First-principles data

DFT (r2SCAN) gives an O atom (bonded to 1 In, 1 Ga and 1 Zn at 1.89 to 2.05 Å) in amorphous InGaZnO4 (cooled at 270 K/ps) (defect-free, quenched sample 4) (remark: such values missed their lab check; a learned potential made the glass) a ¹⁷O quadrupole coupling C_Q (eQV_zz/h) of -4.16 MHz and a quadrupolar asymmetry of 0.87.